a-Hf₀.₅Zr₀.₅O₂/a-SiO₂ stack, Zr atom (bonded to 5 O at 2.01 to 2.33 Å and 1 Hf at 3.63 Å; 1.9 Å from the defect's centre; 3.7 Å into the amorphous Hf0.5Zr0.5O2 from the interface) at an O vacancy (charge 0; 2.7 Å into the amorphous Hf0.5Zr0.5O2 from the interface) in a stack by HSE06 hybrid DFT (remark: one small model of the interface) -> IAO atomic charge of zirconium in the electronic ground state 1.32 e